monoclinic InGaZnO4 in P2/m, No. 10, substitutional aluminum on the gallium site adjacent to a fluorine interstitial defect, Ga and Zn ordered in rows, charge 0, spin 1/2, about C1 symmetry, nucleus: Zn with 5 O at 1.96 to 2.20 Å, 2.2 Å from the atom with the most spin
functional: PBEsol on HSE06 geometries
quadrupole coupling eQVzz/h of ⁶⁷Zn: -7.50 MHz
net spin on the atom (in its Voronoi cell): 0.014 electrons

wurtzite ZnO, substitutional carbon on the oxygen site, charge 0, spin 1, about C1 symmetry, nucleus: Zn with 3 O at 1.95 to 1.99 Å and 1 C at 2.04 Å, 2.04 Å from the atom with the most spin
functional: r²SCAN on HSE06 geometries
quadrupole coupling eQVzz/h of ⁶⁷Zn: 8.29 MHz
net spin on the atom (in its Voronoi cell): 0.106 electrons